CsGeCl3 (space group Pm-3m), on the lattice of CsGeBr3 / r2SCAN / mean electron effective mass 0.25 m_e